DFT results

When V_O + 2H defect complex in low-density amorphous InGaZnO$_4$ (5.53 g cm⁻³) (mean of the values at the individual sites) is calculated with DFT-HSE06 (remark: a learned potential made the glass; not checked against measurements; the RPA puts such levels lower in energy), the (+2/0) transition level below the conduction band is -0.32 eV and the CTL (+2/0) depth from the CBM, including any downhill hop at each charge is -0.31 eV.